DFT results

Compound & Symmetry & Method & Remark & Result \\
\hline
Ba3Au3In8 & Immm & r²SCAN & - & volume 28.0 Å³/atom \\
orthorhombic Ca2LaZn4 & Immm, orthorhombic & r²SCAN & - & field gradient Vzz (Ca) -0.31 ×10²¹ V/m²; field gradient's asymmetry (Ca) 0.07; quadrupole coupling size (Ca) 0.304 MHz; highest NQR line (Ca) 0.065 MHz; field gradient Vzz (La) 4.65 ×10²¹ V/m²; field gradient's asymmetry (La) 0.60 \\
hexagonal C2SbSiZr4 & P-6m2, hexagonal & r²SCAN & - & states at the Fermi level 0.47 per eV per atom \\
orthorhombic Al2B2Sc3 & Cmmm, orthorhombic & r²SCAN & metallic, and in good metals electrons carry most of the heat & bulk over shear modulus 1.17; longitudinal sound speed 8.41 km/s; transverse sound speed 5.31 km/s; mean sound speed 5.85 km/s; Debye temperature 704 K; minimum lattice thermal conductivity 1.7 W/(m K) \\
CaAl12 & I4/mmm & r²SCAN & - & unscreened plasma energy of free electrons 7.63 eV; least unscreened plasma energy over polarisations 7.48 eV; lowest plasmon 14.95 eV; plasmonic quality −ε1/ε2 at 633 nm 1.4; sunlight absorbed by an opaque piece 14 %; daylight through a 10 nm film 9 % \\
Cs2LiNiF6 & C2/m & r2SCAN+U & - & other spins edge below the valence band top 0.88 eV; other spins edge above the conduction band bottom 1.39 eV \\
tetragonal CMg2Ni6 & P4/mmm, tetragonal & r²SCAN & - & states at the Fermi level 0.14 per eV per atom \\
monoclinic AuMnTe4 & P2/m, monoclinic & r2SCAN+rVV10 & - & log moment slope with log volume 0.27; hydrostatic bulk modulus 30.0 GPa \\
monoclinic Ag3O6RuSr2 & C2/m, monoclinic & r²SCAN & - & nearest neighbours (Ru–O) 1.97 Å; nearest neighbours (Ag–O) 2.05 Å; nearest neighbours (Sr–O) 2.48 Å \\
RbKSbF5 & Cmcm & r2SCAN+rVV10 & - & mean electron effective mass 1.40 m_e \\
SrMnPF & P4/nmm & r²SCAN & - & bulk modulus 63 GPa \\
cubic perovskite PTO & - & HSE06 & - & computed least direct gap 2.75 eV; computed band gap with spin-orbit coupling 2.69 eV; computed least direct gap with spin-orbit coupling 2.72 eV \\